Computed values

[r²SCAN+rVV10] orthorhombic KCu2Br2Cl (Cmcm): electron density of states mass = 0.37 m_e, effective density of conduction states at 300 K = 5.6e+18 per cm³, distance to the next conduction band = 1.35 eV, hole mass = 10 m_e, hole density of states mass = 12 m_e, effective density of valence states at 300 K = 1e+21 per cm³
[r2SCAN] rhombohedral Zn4FeSe5 (R3m): electron density of states mass = 12 m_e, effective density of conduction states at 300 K = 1e+21 per cm³, distance to the next conduction band of its spin = 0.00 eV, hole mass = 5.4 m_e, hole density of states mass = 3.9 m_e, effective density of valence states at 300 K = 1.9e+20 per cm³
[r2SCAN] monoclinic Rb2Al2P2O (C2/m): electron density of states mass = 0.62 m_e, effective density of conduction states at 300 K = 1.2e+19 per cm³, distance to the next conduction band = 0.66 eV, hole mass = 0.81 m_e, hole density of states mass = 5.1 m_e, effective density of valence states at 300 K = 2.9e+20 per cm³
[r²SCAN+U] monoclinic Ba2CuMgCr2F14 (C2/c): electron density of states mass = 22 m_e, effective density of conduction states at 300 K = 2.5e+21 per cm³, distance to the next conduction band of its spin = 0.00 eV, distance to the conduction bottom of the other spin = 2.97 eV, hole density of states mass = 14 m_e, effective density of valence states at 300 K = 1.3e+21 per cm³
[r²SCAN+U+rVV10] O1-NiO2 (P-3m1): electron density of states mass = 2.9 m_e, effective density of conduction states at 300 K = 1.3e+20 per cm³, distance to the next conduction band = 1.00 eV, hole mass = 2.7 m_e, hole density of states mass = 12 m_e, effective density of valence states at 300 K = 1e+21 per cm³
[r²SCAN+U] Na3Cr(BO3)(PO4) (P21/m): electron density of states mass = 6.8 m_e, effective density of conduction states at 300 K = 4.4e+20 per cm³, distance to the next conduction band of its spin = 0.09 eV, hole mass = 31 m_e, hole density of states mass = 16 m_e, effective density of valence states at 300 K = 1.6e+21 per cm³
[r2SCAN] monoclinic KVTeO5 (P21/c): electron density of states mass = 7.1 m_e, effective density of conduction states at 300 K = 4.8e+20 per cm³, distance to the next conduction band = 0.00 eV, hole mass = 3.6 m_e, hole density of states mass = 6.8 m_e, effective density of valence states at 300 K = 4.5e+20 per cm³
[r2SCAN] Cu2AuF6 (C2/c): electron density of states mass = 8.3 m_e, effective density of conduction states at 300 K = 6e+20 per cm³, distance to the next conduction band of its spin = 0.06 eV, hole mass = 43 m_e, hole density of states mass = 19 m_e, effective density of valence states at 300 K = 2e+21 per cm³
[r²SCAN+rVV10] C4H16Cl6N2Sn (Pnnm): electron density of states mass = 1.2 m_e, effective density of conduction states at 300 K = 3.3e+19 per cm³, distance to the next conduction band = 0.08 eV, hole mass = 2.7 m_e, hole density of states mass = 6.0 m_e, effective density of valence states at 300 K = 3.7e+20 per cm³
[r2SCAN] Cu13TiSb3S16 (P-43n): electron density of states mass = 0.077 m_e, effective density of conduction states at 300 K = 5.4e+17 per cm³, distance to the next conduction band = 0.23 eV, hole mass = 0.83 m_e, hole density of states mass = 4.0 m_e, effective density of valence states at 300 K = 2e+20 per cm³
[r²SCAN+rVV10] orthorhombic Pu2SeS2 (Immm): electron density of states mass = 16 m_e, effective density of conduction states at 300 K = 1.6e+21 per cm³, distance to the next conduction band of its spin = 0.00 eV, hole mass = 32 m_e, hole density of states mass = 21 m_e, effective density of valence states at 300 K = 2.4e+21 per cm³
[r2SCAN] cubic RuTeSe (P213): electron density of states mass = 0.33 m_e, effective density of conduction states at 300 K = 4.8e+18 per cm³, distance to the next conduction band = 1.15 eV, hole mass = 2.6 m_e, hole density of states mass = 9.7 m_e, effective density of valence states at 300 K = 7.6e+20 per cm³
[r²SCAN+U] Rb2WClF6 (P1): electron density of states mass = 9.4 m_e, effective density of conduction states at 300 K = 7.3e+20 per cm³, distance to the next conduction band of its spin = 0.01 eV, distance to the conduction bottom of the other spin = 0.47 eV, hole density of states mass = 15 m_e, effective density of valence states at 300 K = 1.5e+21 per cm³
[r2SCAN] triclinic Sr2Zn(SeO3)3 (P-1): electron density of states mass = 5.2 m_e, effective density of conduction states at 300 K = 3e+20 per cm³, distance to the next conduction band = 0.11 eV, hole mass = 6.9 m_e, hole density of states mass = 7.1 m_e, effective density of valence states at 300 K = 4.8e+20 per cm³
[r²SCAN+rVV10] RbErMgCl6 (P-31c): electron density of states mass = 6.3 m_e, effective density of conduction states at 300 K = 4e+20 per cm³, distance to the next conduction band = 0.00 eV, hole mass = 6.6 m_e, hole density of states mass = 13 m_e, effective density of valence states at 300 K = 1.2e+21 per cm³
[r²SCAN+rVV10] trigonal CsCaTbBr6 (P-31c): electron density of states mass = 12 m_e, effective density of conduction states at 300 K = 1.1e+21 per cm³, distance to the next conduction band = 0.00 eV, hole mass = 5.2 m_e, hole density of states mass = 11 m_e, effective density of valence states at 300 K = 9e+20 per cm³
[r2SCAN] trigonal Li3GdAs2 (P-3m1): electron density of states mass = 1.1 m_e, effective density of conduction states at 300 K = 2.8e+19 per cm³, distance to the next conduction band of its spin = 0.53 eV, hole mass = 0.41 m_e, hole density of states mass = 0.76 m_e, effective density of valence states at 300 K = 1.7e+19 per cm³
[r²SCAN+U] tetragonal Rb2CrCl2F4 (I4/mmm): electron density of states mass = 21 m_e, effective density of conduction states at 300 K = 2.4e+21 per cm³, distance to the next conduction band of its spin = 1.44 eV, hole mass = 6.4 m_e, hole density of states mass = 14 m_e, effective density of valence states at 300 K = 1.3e+21 per cm³
[r2SCAN] orthorhombic RbCuZnF6 (Imma): electron density of states mass = 3.5 m_e, effective density of conduction states at 300 K = 1.6e+20 per cm³, distance to the next conduction band of its spin = 0.00 eV, hole mass = 2.3 m_e, hole density of states mass = 2.8 m_e, effective density of valence states at 300 K = 1.2e+20 per cm³
[r²SCAN+U+rVV10] monoclinic Co2PuBr8 (C2/m): electron density of states mass = 15 m_e, effective density of conduction states at 300 K = 1.4e+21 per cm³, distance to the next conduction band of its spin = 0.16 eV, hole mass = 2.3 m_e, hole density of states mass = 3.8 m_e, effective density of valence states at 300 K = 1.9e+20 per cm³
[r2SCAN] H-type La2Si2O7: electron density of states mass = 31 m_e, effective density of conduction states at 300 K = 4.2e+21 per cm³, distance to the next conduction band = 0.00 eV, hole mass = 12 m_e, hole density of states mass = 10 m_e, effective density of valence states at 300 K = 8e+20 per cm³
[r²SCAN+rVV10] monoclinic LiBa2LaTe4 (P2/m): electron density of states mass = 0.63 m_e, effective density of conduction states at 300 K = 1.3e+19 per cm³, distance to the next conduction band = 1.31 eV, hole mass = 0.97 m_e, hole density of states mass = 1.7 m_e, effective density of valence states at 300 K = 5.6e+19 per cm³
[r²SCAN+U] triclinic Ca4Zn3FeSi8O24 (P1): electron density of states mass = 0.30 m_e, effective density of conduction states at 300 K = 4.1e+18 per cm³, distance to the next conduction band of its spin = 0.43 eV, distance to the conduction bottom of the other spin = 0.04 eV, hole density of states mass = 14 m_e, effective density of valence states at 300 K = 1.3e+21 per cm³
[r²SCAN+rVV10] monoclinic C18H12Br2O2 (P21): electron density of states mass = 3.2 m_e, effective density of conduction states at 300 K = 1.5e+20 per cm³, distance to the next conduction band = 0.00 eV, hole mass = 7.0 m_e, hole density of states mass = 7.2 m_e, effective density of valence states at 300 K = 4.8e+20 per cm³
[r²SCAN+rVV10] orthorhombic Sr3Ga2P4 (Pnnm): electron density of states mass = 0.92 m_e, effective density of conduction states at 300 K = 2.2e+19 per cm³, distance to the next conduction band = 0.00 eV, hole mass = 0.44 m_e, hole density of states mass = 0.99 m_e, effective density of valence states at 300 K = 2.5e+19 per cm³
[r2SCAN] orthorhombic TbMoB4 (Pbam): electron density of states mass = 1.6 m_e, effective density of conduction states at 300 K = 5.1e+19 per cm³, distance to the next conduction band = 0.05 eV, hole mass = 0.45 m_e, hole density of states mass = 1.1 m_e, effective density of valence states at 300 K = 3.1e+19 per cm³
[r²SCAN+rVV10] monoclinic Tl3YAc2S6 (C2/m): electron density of states mass = 1.6 m_e, effective density of conduction states at 300 K = 5.2e+19 per cm³, distance to the next conduction band = 0.17 eV, hole mass = 0.41 m_e, hole density of states mass = 0.42 m_e, effective density of valence states at 300 K = 6.9e+18 per cm³
[r²SCAN+U] ZnV2O4 (I41/a): electron density of states mass = 12 m_e, effective density of conduction states at 300 K = 1.1e+21 per cm³, distance to the next conduction band of its spin = 0.00 eV, hole mass = 5.3 m_e, hole density of states mass = 8.7 m_e, effective density of valence states at 300 K = 6.4e+20 per cm³
[r²SCAN+rVV10] triclinic C12H16Cl2N4O5 (P-1): electron density of states mass = 6.8 m_e, effective density of conduction states at 300 K = 4.4e+20 per cm³, distance to the next conduction band = 0.03 eV, hole mass = 5.4 m_e, hole density of states mass = 5.7 m_e, effective density of valence states at 300 K = 3.4e+20 per cm³
[r2SCAN] cubic Cu6SnO8 (Fm-3m): electron density of states mass = 3.1 m_e, effective density of conduction states at 300 K = 1.3e+20 per cm³, distance to the next conduction band of its spin = 0.32 eV, hole mass = 2.0 m_e, hole density of states mass = 2.7 m_e, effective density of valence states at 300 K = 1.1e+20 per cm³
[r²SCAN+U] tetragonal Pb2MnO4 (P-421c): electron density of states mass = 3.8 m_e, effective density of conduction states at 300 K = 1.9e+20 per cm³, distance to the next conduction band of its spin = 0.00 eV, hole mass = 6.5 m_e, hole density of states mass = 4.0 m_e, effective density of valence states at 300 K = 2e+20 per cm³
[r2SCAN] monoclinic Y2CuS4 (P21/c): electron density of states mass = 3.3 m_e, effective density of conduction states at 300 K = 1.5e+20 per cm³, distance to the next conduction band = 0.00 eV, hole mass = 2.5 m_e, hole density of states mass = 3.8 m_e, effective density of valence states at 300 K = 1.9e+20 per cm³